W in place of Si at the coincidence-lattice heterointerface of C54 TiSi2(001) and Ru(0001), interfacial solute concentration 1 atom per 0.79 nm², surface meshes matched 1:3, azimuthal rotation 29.9°, epitaxial strains in Ru of 2% and 1.4%, Miller indices for a < b < c by RPBE (remark: not checked against measurements; an idealized interface, with no sites tried inside the Ru) => lowest segregation energy, referenced to a substitutional site in bulk TiSi2 (negative values favour segregation) -0.66 eV
Co substituting for Ti at the coincidence interface of C54 TiSi2(001) with Ta-terminated WC-type TaN(0001), substituting on the most open Ti site, one solute atom per 1.38 nm², matched at 7:19 surface cells, rotated by 4.2°, TaN strained by -1.2% and -1.8%, with a the shortest axis and c the longest by r2SCAN (remark: not checked against measurements; an idealized interface, with no sites tried inside the TaN; may depend strongly on the coverage; the host has moments that may be an artifact) => segregation energy from substitutional solution in the TiSi2 bulk (negative when the solute is bound) -1.36 eV